Simulation summary

Formula, System, Theory, Remark, Result
"Al(CH₃)₂ adsorbed on (110)-oriented, Al/Rh-terminated RhAl after predeposition of 9.9 Al atoms per nm²", periodic surface cell of 1.01 square nanometres, r2SCAN+rVV10//rev-vdW-DF2, the same calculation in rev-vdW-DF2 missed its lab check on clean surfaces, "formation energy (against Al(s), CH4(g) and H2(g)) 0.15 eV; change in adsorption energy from the clean surface (positive if weaker) 0.38 eV"
β-Si₃N₄(0001) slab capped with 6.0 NH₂/nm² and 6.0 NH/nm², "etch step (*N)2(*NH)SiH + HF(g) → (*N)2(*NH)SiF + H2(g) (HF replacing H), lateral cell size: 1.50 nm²", rev-vdW-DF2//r2SCAN+rVV10, not checked against measurements, adsorption energy before reaction (negative if bound) -0.77 eV